First-principles data

- clean Ru(0001), reaction Ru(PhEt)(Et-chd) → Ru(PhEt)* + Et-chd* (Ru(PhEt)(Et-chd) = (1-ethyl-1,4-cyclohexadiene)(ethylbenzene)ruthenium) at a full inhibitor layer of butanethiol (bound by BuSH → C4H9S* + ½ H2; 5.7 per nm²), 1.57 nm² surface unit cell, gas-phase pressure of 10 Pa: transition-state theory on optB88-vdW//r2SCAN+rVV10 (remark: not checked against measurements; a surface atom is drawn up, over an unknown barrier; from a constrained structure, not a true saddle; its electronic state is in doubt; with estimated vibrations) log10 of the first-order rate constant for reaction of the adsorbed species, in s⁻¹, at 250 °C -55.2
- gaseous V(SH)3, name: tris(sulfanyl)vanadium: ωB97M-V//ωB97X-D3(BJ) E(anion//anion) − E(anion//neutral) -0.50 eV
- bare cubic TaN(100), distorted, reaction MoF6 → MoF5* + F*, surface cell area 1.54 nm²: r2SCAN+rVV10 (remark: not checked against measurements; its electronic state is in doubt; the ideal slab's distortion is peculiar to this cell) reaction energy from the separated reactants to the adsorbed products -8.44 eV
- the gas-phase ion-pair formation e⁻ + SeCl(NHMe) → Se(NHMe)⁺ + Cl⁻ + e⁻: ωB97M-V//ωB97X-D3(BJ) (remark: not checked against measurements) minimum energy thermochemically required for the reaction at 0 K 7.08 eV
- NH2/NH-terminated β-Si3N4(0001) with 6.0 NH2 nm⁻² and 6.0 NH nm⁻², C atom (in C9H17HfN2; bonded to 3 H and N; one of 4 alike) of the adsorbed product of the step N-H* + HfCp(NMe2)3 → N-Hf(C5H5)(NMe2)2* + HNMe2, coverage 0.67 × 10¹⁴ cm⁻²: r2SCAN ΔSCF on r2SCAN+rVV10 geometries (remark: not checked against measurements; the product may have lower forms) C 1s CLS (reference: C bonded to 3 H and 1 N in CpHf(NMe2)3 gas) -0.97 eV, initial-state C 1s binding-energy shift vs. C bound to 3 H and N in gas-phase CpHf(NMe2)3 -0.21 eV, final-state (relaxation) contribution to the C 1s binding-energy shift vs C bound to 3 H and one N in gaseous CpHf(NMe2)3 -0.76 eV
- Hf0.5Zr0.5O2 in the tetragonal P42/nmc structure with Ba replacing 3.12% of the cations, charge-balanced by vacancies on 1.56% of the O sites, in-plane lattice fixed to the polar phase's (111) plane at +1% biaxial strain, most stable orientation of this phase, one Zr16Hf15BaO63 special quasirandom structure: r2SCAN+rVV10 (remark: the tetragonal cell is distorted, and is tetragonal only on average) effective coordination number around Ba 8.1, average length of bonds to Ba 2.633 Å, effective coordination number around Hf 6.6, average length of bonds to Hf 2.135 Å, effective coordination number around Zr 6.7, average length of bonds to Zr 2.160 Å
- F in place of one Si atom 5.0 Å below the Si/Ti-terminated TiSi(210) surface, axes b < c < a, F relaxes off the site: r2SCAN+rVV10 on rescaled rev-vdW-DF2 geometries (remark: the same calculation in rev-vdW-DF2 missed its lab check on pure metals) E_sub (F from HF(g) − ½H2(g), Si to Si(s)) 1.38 eV
- gaseous BBrI2⁺, doublet, rearranged, cation of: bromodiiodoborane: ωB97X-D3(BJ) r(B-Br) 1.823 Å, shortest boron–iodine distance 2.114 Å
- CaCu5-type SrCu5, relaxed using the r2SCAN functional: DFT (r2SCAN) ρ₀λ product along a (constant mean free path approximation) 14.3 ×10⁻¹⁶ Ω m², ρλ along the c axis at constant λ 7.18 ×10⁻¹⁶ Ω m², ρ0λ from the directionally averaged conductivity in the constant-mean-free-path approximation 10.7 ×10⁻¹⁶ Ω m²
- reaction Al(dmap)I2* → AlI2* + dmap* on Al/Ni-terminated NiAl(110), dmap: 1-dimethylamino-2-propoxide: rev-vdW-DF2 (remark: this method missed its lab check; a bond is so stretched that an adsorbate may be little more than its pieces; the barrier may be far too high, as the path may not begin at the reactant's lowest pose; DFT didn't follow the whole path) transition-state energy relative to the adsorbed reactant 1.04 eV
- a-InGaZnO4 (cooling rate 270 K/ps), O atom (bonded to 1 In, 1 Ga and 1 Zn at 1.81 to 2.16 Å), defect-free, melt-quenched sample 5: DFT (r2SCAN) (remark: such values missed their lab check; a learned potential made the glass; the sign means little, as η is near 1) ¹⁷O QCC (C_Q) 4.05 MHz, η (EFG) 0.97
- unsupported 6-cation-layer HfO2 (111) slab cleaved from the monoclinic P21/c phase, uncovered surfaces: r2SCAN on r2SCAN+rVV10 geometries (remark: not checked against measurements) surface formation energy (mean of both faces) 1.49 J/m², ΔE vs. bulk monoclinic (P21/c) 376.1 meV per cation, absolute vacuum-level difference between the two surfaces 0.00 eV
- amorphous indium-gallium oxide (1:1 In:Ga), O atom (neighbours In at 2.11 Å (which has 4 O), In at 2.11 Å (6 O), In at 2.12 Å (6 O); 2.83 Å from the defect) at an O vacancy holding one H (charge -1; as H on metal; the missing O was bonded to 2 In and 1 Ga; nearest metals In at 1.8 Å, In at 2.1 Å, Ga at 2.1 Å, In at 3.7 Å and Ga at 3.7 Å): r2SCAN ΔSCF (remark: not checked against measurements; a learned potential made the glass; metals trap two of the electrons, and in HSE06 such forms are almost never as stable as charge +1; without the cell's charged background, about 0.2 eV higher per unit of positive charge) O 1s core-level binding energy shift relative to the O average in the defect-free film -0.91 eV
- gaseous HCS, name: thioformyl radical: CCSD(T)//ωB97X-D3(BJ) (remark: not checked against measurements; spin-contaminated) EA_vert 0.21 eV
- cation-codoped polar orthorhombic HfO2 containing Sc (3.12% of cation sites) and Ta (3.12% of cation sites), mechanically free, single Hf30ScTaO64 SQS, monodomain, long axis as 1, polarization as 3, sign of P taken from the fluorite reference: DFT (r2SCAN) (remark: not checked against measurements) stiffness tensor element c44 96 GPa, stiffness tensor element c55 92 GPa, stiffness tensor element c66 136 GPa
- gas-phase reaction SeMeF → SeMe + F: a collision-limit estimate on r2SCAN-D4//PBE0-D3(BJ) (remark: not checked against measurements) log10 of an upper bound on the high-pressure rate constant in s⁻¹ at 200 °C -20.7, log10 of an upper bound on the high-pressure rate constant in s⁻¹ at 300 °C -14.3, log10 of an upper bound on the high-pressure rate constant in s⁻¹ at 400 °C -9.8